Simulation summary

RPBE predicts that a 6-atom Ti cluster on bare CoSi₂(111), ending in a Si-Co-Si trilayer (most stable configuration found, no reaction with the surface) (remark: the same calculation in r2SCAN+rVV10 missed its lab check; a much lower form may have been missed; a larger cell may hold a lower, longer shape; rests on an intact structure that is metastable against reacting with the surface; the flat form may be barely stable, or a saddle; the heaped form may be barely stable, or a saddle; the flat form isn't level) has a binding energy per atom against isolated adatoms (positive if bound) of -1.07 eV, an energy to detach one atom as an isolated adatom of -0.80 eV, an energy per atom relative to the bulk metal of -0.12 eV, a binding energy per atom against free atoms (positive if bound) of 4.94 eV and an energy to split into adsorbed clusters of 4 and 2 atoms of -0.93 eV.
LAK on r2SCAN geometries predicts that an O atom (bonded to 4 Zn at 1.92 to 2.01 Å) in amorphous mixed oxide of indium, gallium and zinc in the atomic proportions 1:3:6 (defect-free, melt-quenched sample 5) (remark: such values missed their lab check; a learned potential made the glass) has a quadrupole coupling C_Q of ¹⁷O of 1.12 MHz.
r2SCAN+rVV10 gives a ferroelectric Pca2_1 ZrO₂(001) film sandwiched between Pt(110) electrodes under short-circuit conditions (8 cation planes thick, fcc Pt strained to fit the film, abrupt single-domain model, polarization counted from cubic fluorite, polarized from bottom to top, with one O moved from the film's outermost layer into the electrode at the top interface, one per 80 Å², neutral cell, planes counted from the interface that the polarization points away from) (remark: not checked against measurements; the electrode is strained by up to 5.3%; an electrode reconstructed; the defect may be spread over several sites) a density of states at the Fermi level in cation plane 1 of 0.028 per eV per cation, a density of states at the Fermi level in cation plane 2 of 0.0020 per eV per cation, a density of states at the Fermi level in cation plane 3 of 0.00012 per eV per cation, a density of states at the Fermi level in cation plane 4 of 9.8e-06 per eV per cation, a density of states at the Fermi level in cation plane 5 of 1.8e-05 per eV per cation and a density of states at the Fermi level in cation plane 6 of 0.00026 per eV per cation.
r2SCAN+rVV10//rev-vdW-DF2 predicts that the reaction cyclo[C(O)CCHCHCHCH]* + O* → cyclo[C(O)CCCHCHCH]* + OH* on Ir(100) (remark: the same calculation in rev-vdW-DF2 missed its lab check; the barrier may be too low, as DFT didn't follow the whole path) has an activation barrier from the separately adsorbed reactants of 1.01 eV.
LAK on r2SCAN geometries predicts that an O atom (bonded to 3 Ga; 2.84 Å from the defect) at an O vacancy holding two H (charge 0; as two H on metals; the missing O was bonded to 2 Ga and 1 Zn; nearest metals Ga at 1.7 Å, Ga at 1.9 Å, Zn at 2.0 Å, Ga at 3.0 Å and Ga at 3.2 Å) in amorphous oxide of Ga and Zn in the atomic ratio 5:1 (remark: such values missed their lab check; a learned potential made the glass) has a quadrupole coupling C_Q of ¹⁷O of 5.83 MHz.
r2SCAN gives Ru_Ir in IrSi (Pnma) (rich limits from the elemental reference phases or the onset of spontaneous vacancy formation, neglecting secondary compound phases) (remark: not checked against measurements) a solution energy (Ir-rich, Ru from bulk Ru) of 0.39 eV and a solution energy (Si-rich, Ru from bulk Ru) of -1.08 eV.
r2SCAN+rVV10 predicts that the band of the antisymmetric deformation of CH3 bonded to Si (mixed with the umbrella of CH3 bonded to N; 6 modes per cell) at the reacting site after the step SiMe3(NMe2) → SiMe3* + NMe2* on clean Cu(110) surface (1.1 nm² surface cell) (remark: such values missed their lab check in r2SCAN+rVV10; the product may have lower forms) has a harmonic wavenumber (intensity-weighted mean) of 1430 cm-1 and a harmonic wavenumber with D in place of H of 1034 cm-1.
r2SCAN gives an In atom (bonded to 5 O; to 6 O without the defect; 2.48 Å from the defect) at an O vacancy holding one H (charge +1; as H on metal; the missing O was bonded to 4 In; nearest metals In at 2.0 Å, In at 2.3 Å, In at 2.4 Å, In at 2.5 Å and In at 3.3 Å) in amorphous oxide of In and Ga in the atomic ratio 2:1 (remark: such values missed their lab check, which had only other elements; a learned potential made the glass; includes a lasting rearrangement of the glass) a quadrupole coupling C_Q of ¹¹⁵In of -221 MHz and a field-gradient asymmetry η of 0.35.
r2SCAN+rVV10 predicts that wurtzite-structure ZnO with 25% of its cation sites occupied by Cd ((0001) film, equibiaxial strain -2%, one SQS realization (Zn₃₆Cd₁₂O₄₈), lowest unconstrained path found for polarization switching in 48 f.u.) (remark: not checked against measurements) has a switching barrier of 70.6 meV per formula unit.
r2SCAN gives a Zn atom (bonded to 4 O; 3.10 Å from the defect) at an O vacancy holding one H (charge +1; as H on metal; the missing O was bonded to 1 In, 1 Ga and 1 Zn; nearest metals Ga at 2.1 Å, Zn at 2.1 Å, In at 2.7 Å, Ga at 2.7 Å and Zn at 3.1 Å) in amorphous In-Ga-Zn oxide (In:Ga:Zn = 1:4:1) (remark: not checked against measurements; a learned potential made the glass; without the cell's charged background, about 0.2 eV higher per unit of positive charge; with the core hole its sign may differ) an initial-state Zn 1s binding-energy shift (relative to its element's mean in the defect-free film) of 0.06 eV and an initial-state Zn 1s binding-energy shift (relative to the same atom without the defect) of 0.04 eV.
optB88-vdW//rev-vdW-DF2 predicts that SiH₃N(CH₃)₂(ads) → N(CH₃)₂(ads) + SiH₃(ads) on NbSi₂(101̄2) (Si termination, F precoverage 16.3 nm⁻²) (supercell area of 1.53 nm²) (remark: the same calculation in rev-vdW-DF2 missed its lab check on clean surfaces' barriers; the layer has a lower arrangement that the search missed; a structure isn't fully relaxed; the surface itself rearranges; the layer rearranges into a higher form than its reference, and a lower one may exist; may include a further rebuilding of the surface; the barrier may be too low, as DFT didn't follow the whole path) has an energy of the transition state relative to the gas-phase reactant of 1.68 eV.
TASK gives a silicon vacancy near the interface of ZrO₂/SiO₂ on the (001) surface of Si (in Si, d = 7.2 Å from interface 1 (top Si(001) face/SiO₂), site CN = 4 (Si)) (remark: one site in one model; the defect moves or rebonds away from this site; not converged with the cell's size; the same calculation in HSE06 missed its lab check) a transition level above valence band of Si (-1/-2) of 0.83 eV.
PBEsol predicts that antipolar Pbca-ZrO₂ with 6.25% of the host cations replaced by lanthanum and 6.25% by vanadium (relaxed lattice parameters and positions (zero stress), one Zr₂₈La₂V₂O₆₄ SQS, no configurational averaging) (remark: not checked against measurements) has a shortest edge of the pseudocubic cell of 5.048 Å, a middle edge of the pseudocubic cell of 5.098 Å and a longest edge of the pseudocubic cell of 5.263 Å.
r2SCAN gives Mg on Ga's site with added H near the interface of Si3N4 on the polar faces of GaN (at a depth of 0.9 Å in GaN, measured from interface 1 between its Ga face (0001) and Si₃N₄) (remark: one site in one model; its depth differs with its charge; this method missed its lab check) a N-H bond length (charge state 0) of 1.023 Å, a harmonic N-H stretch wavenumber (charge state 0) of 3391 cm-1, an anharmonic N-H stretch wavenumber (charge state 0) of 3231 cm-1, a harmonic N-D stretch wavenumber (charge state 0) of 2478 cm-1 and an anharmonic N-D stretch wavenumber (charge state 0) of 2392 cm-1.
r2SCAN-D4/SMD//B3LYP-D4 predicts that the aqueous oxidation of the Si-C bond of Si(OH)2F-CH2SiH3 (a cluster model of SiC or SiCO) by H2SO5 (3 further explicit waters, etchant at 1 mol/L, its parts already together, multistep oxidation) (remark: this method missed its lab check; the change with temperature is unreliable) has a log10 of the Eyring rate per bond in s⁻¹ (80 °C, 1 mol/L of preassociated etchant) of -0.9 and a log10 of the Eyring rate per bond in s⁻¹ (130 °C, 1 mol/L of preassociated etchant) of -0.5.
PBEsol on HSE06 geometries predicts that Sc_Hf in HfO₂ (Pca2₁) (charge +1, spin 1, about C1 symmetry, nucleus: O with 3 Hf at 2.06 to 2.16 Å, 2.67 Å from the atom with the most spin) (remark: a lower, rearranged state exists; the electron may be partly the host's own) has an isotropic ¹⁷O hyperfine coupling a of -2.08 MHz, an axial ¹⁷O hyperfine coupling b (A∥ = a + 2b) of -6.96 MHz, a quadrupole coupling eQVzz/h of ¹⁷O of 0.82 MHz and a net spin on the atom (in its Voronoi cell) of 0.090 electrons.
r2SCAN predicts that an O atom (neighbours Ga at 1.76 Å (which has 4 O), Ga at 1.77 Å (4 O); 3.58 Å from the defect) at an O vacancy (charge +2; the missing O was bonded to 3 Ga and 1 Zn; nearest metals Ga at 2.4 Å, Ga at 2.4 Å, Ga at 2.5 Å, Zn at 2.7 Å and Zn at 3.0 Å) in amorphous oxide of Ga and Zn in the atomic ratio 2:1 (remark: such values missed their lab check; a learned potential made the glass; includes a lasting rearrangement of the glass) has a quadrupole coupling C_Q of ¹⁷O of 4.80 MHz and a field-gradient asymmetry η of 0.86.
r2SCAN predicts that trivalent Si center back-bonded to two Si atoms and one O atom near the Si(001)/HfSiO₄ interface (0.7 Å into the Si from interface 1, the upper (001) face of Si against HfSiO4, total charge +1, reaction: Si-H → bare Si + H in a nearby bond) (remark: one path at one site in one model; the same calculation in HSE06 missed its lab check) has a reverse barrier of 0.80 eV.
r2SCAN on HSE06 geometries gives Cᵢ-Si_C in 4H-SiC (4H, k site of the C sublattice, charge state +1 with S = 1/2, near-Cs symmetry) (remark: this charge is never the stable one) a net spin on all the C atoms of 0.76 electrons and a net spin on all the Si atoms of 0.24 electrons.
RPBE on r2SCAN geometries gives vacancy-assisted tin migration in V₂AlC (P6₃/mmc) (on the Al sublattice, in a pair with one Al vacancy) (remark: not checked against measurements; activation energies built on it missed their lab check) a migration barrier (within the (001) plane) of 0.77 eV and a top of the highest hop in which the guest moves (above the lowest guest-vacancy pair) of 0.57 eV.
DD-r2SCAN + one-dimensional multiphonon theory with HSE06 coupling predicts that K_Ga in β-Ga₂O₃ (C2/m) (on Ga bonded to 6 O at 2.00 Å on average, magnetization 1 μB per cell at charge +1 and 0 μB per cell at charge 0) (remark: the same atoms are lower as another defect; the host also self-traps holes; from an extrapolated curve; such values missed their lab check badly, and real capture can be far faster) has a direct multiphonon capture cross-section at 300 K (hole capture at charge 0) of 3e-16 cm².
PW6B95-D3(BJ)//ωB97X-D3(BJ) (ωB97X-V for some structures) gives the gas-phase oxidative addition Ru(cymene) + PH3 → RuH(cymene)(PH2) (cymene: p-cymene) (remark: the same calculation in ωB97M-V missed its lab check on transition metals' reaction enthalpies) a reaction enthalpy at 298 K of -219.8 kJ/mol.
PBEsol predicts that a (223)-oriented TiN surface (Fm3̄m) (unreconstructed, vicinal to Ti-terminated (111), lowest-energy step-edge termination (PBEsol, midway chemical potentials), least-coordinated atom N with 3 neighbours, 1.3 excess N atoms per period relative to bulk and terraces) (remark: not checked against measurements) has a surface energy (chemical potentials midway between the pure elements' limits) of 3.53 J/m2.
LAK on r2SCAN geometries predicts that a Zn atom (neighbours O at 1.91, 2.03 and 2.04 Å; H at 1.73 Å; nearest metal In at 3.13 Å; 1.58 Å from the defect) at an O vacancy holding one H (charge 0; as H on metal; the missing O was bonded to 1 In and 2 Zn; nearest metals Zn at 1.6 Å, In at 2.1 Å, In at 2.5 Å, Ga at 3.0 Å and Zn at 3.0 Å) in amorphous mixed oxide of indium, gallium and zinc in the atomic proportions 1:1:4 (remark: a learned potential made the glass; this form is never the stable one in HSE06) has a net s spin on the atom (in its PAW sphere) of -0.003 electrons, a net p spin on the atom (in its PAW sphere) of 0.002 electrons and a net d spin on the atom (in its PAW sphere) of 0.008 electrons.
r2SCAN ΔSCF predicts that an O atom (bonded to 1 Hf at 1.97 Å and 2 Mo at 2.03 to 2.09 Å; 3.4 Å from the defect's centre; 1.3 Å outside the electrode's outer plane) at Y on Hf's site (3.0 Å into the monoclinic HfO2(010) from the electrode's outer plane) in a stack of Mo(110)/m-HfO₂(010)/Mo(110) stack with 5.6 extra O atoms per nm² (remark: atoms' shifts narrowly missed their lab check; one small model of the interface; atoms move off their sites; the oxide's binding energies are probably too high) has a core-level O 1s binding energy (from the Fermi level, calibrated to one measured line) of 530.86 eV.
HSE06 ΔSCF on r2SCAN geometries gives an In atom (with a share of the trapped electrons; neighbours O at 2.17, 2.19, 2.23, 2.38 and 2.50 Å; nearest metal In at 2.86 Å; 1.93 Å from the defect) at an O vacancy holding one H (charge -1; as H on metal; the missing O was bonded to 2 In and 1 Zn; nearest metals In at 1.8 Å, In at 1.9 Å, Zn at 2.2 Å, Ga at 3.3 Å and Zn at 3.5 Å) in amorphous InGaZnO4 (cooled at 3 K/ps) (remark: not checked against measurements; a learned potential made the glass; it may ionize in a larger cell; metals trap two of the electrons, and in HSE06 such forms are almost never as stable as charge +1; without the cell's charged background, about 0.2 eV higher per unit of positive charge) a core-level In 3d binding-energy shift (relative to its element's mean in the defect-free film) of -0.62 eV.
LC-ωPBE-D3(BJ)/SMD//B3LYP-D4 predicts that Si-Si bond cleavage in SiH(SiH₃)₂-SiH₃ (a cluster model of silicon) by F⁻ in aqueous solution (with 4 extra explicit water molecules and 1 M etchant, via an associative route) (remark: this method missed its lab check) has a Gibbs energy of the product complex relative to the separated reactants (25 °C) of -4.8 kJ/mol.
r2SCAN ΔSCF on HSE06 geometries predicts that a Si atom (bonded to 3 O at 1.63 to 1.64 Å and 1 Si at 2.32 Å; bonded to the added O; 0.3 Å into the Si from the interface) at a regular Si-Si bond with added O (charge 0; 1.5 Å into the Si from the interface) in a stack of model structure 3 for the SiO₂-on-Si(001) system (remark: atoms' shifts narrowly missed their lab check; one small model of the interface; the frozen core made Si's shifts 12% too large in test molecules) has a core-level Si 2p binding-energy shift (relative to the same atom without the defect) of 1.01 eV.
HSE06 predicts that a Si dangling bond (backed by three O) with added SH near the interface of SiO2 on Si0.75Ge0.25(001) strained to Si (3.6 Å into the a-SiO₂ from interface 2) (remark: one site in one model; the site was built around H, so may be tight; a lower structure may be missing; its depth differs with its charge; not checked against measurements) has a binding energy (positive if bound) relative to a free SH radical (charge 0 before and after) of 3.99 eV, a binding energy (positive if bound) relative to a free SH radical (Fermi level at the VBM of Si0.75Ge0.25) of 3.99 eV, a binding energy (positive if bound) relative to a free SH radical (Fermi level at mid-gap of Si0.75Ge0.25) of 3.99 eV and a binding energy (positive if bound) relative to a free SH radical (Fermi level at the CBM of Si0.75Ge0.25) of 3.99 eV.
ωB97M-V/SMD//B3LYP-D4 predicts that the second transition state in the aqueous cleavage of the Ti-O bond of Ti(OH)3-OTi(OH)3 (a cluster model of TiO2) by HO2⁻ (keeping its O-O bond) (3 further explicit waters, etchant at 1 mol/L, a path on which the metal first binds the new group; at this point: H transfer) has a Ti-O Wiberg bond order (bond to the leaving group) of 1.21.
B2GP-PLYP-D3(BJ)//ωB97X-D3(BJ) gives gaseous Ru(PMe3) (name: (trimethylphosphine)ruthenium) (remark: not checked against measurements; spin-contaminated; this method's vertical and adiabatic electronic energies are in an impossible order, so at least one is poor) an adiabatic electron affinity of 0.48 eV.
r2SCAN on r2SCAN+rVV10 geometries predicts that the adsorbed product of the step O-H* + (O)2AlEt* → (O)3Al* + C2H6 (earlier: AlEt3 monomer binds at O-H and loses Et as C2H6, then the grafted group loses Et as C2H6 to another O-H) on hydroxylated α-Al₂O₃(0001) surface with 15.3 bridging OH groups per nm² (adsorption density 0.73 nm⁻²) (remark: the product may have lower forms) has a shift of the vacuum level by the adsorbate (relative to the adsorbate-free surface) of 0.54 eV.